We ran DFT (r2SCAN) on CeAu2Ge2 (C2/m, #12) and found that its total DOS at the Fermi energy calculated with SOC is 0.36 per eV per atom.